Computed values

crystal; symmetry; case; theory; remark; result
HfO2; Pca21; interstitial O next to interstitial O, charge -1, spin 1/2, about C1 symmetry, nucleus: Hf with 8 O at 2.03 to 2.29 Å, 4.29 Å from the atom with the most spin; r²SCAN on HSE06 geometries; "this charge is never the stable one; the electron may be partly the host's own; the isotropic part lacks core polarization"; "¹⁷⁷Hf Fermi contact hyperfine interaction 7.44 MHz; ¹⁷⁷Hf anisotropic hyperfine parameter b (A∥ = a + 2b) 3.75 MHz"
BN; F-43m, cubic; Cu on the B site, charge -1, spin 1/2, about Cs symmetry, nucleus: B with 4 N at 1.51 to 1.59 Å, 2.57 Å from the atom with the most spin, mean of 2 alike; PBEsol on HSE06 geometries; -; "isotropic ¹¹B hyperfine coupling constant -1.97 MHz; A_dip(¹¹B) (A∥ = A_iso + 2A_dip) 0.96 MHz; ¹¹B quadrupolar coupling constant CQ -0.54 MHz; integrated spin magnetization in the atom's Voronoi volume 0.004 electrons"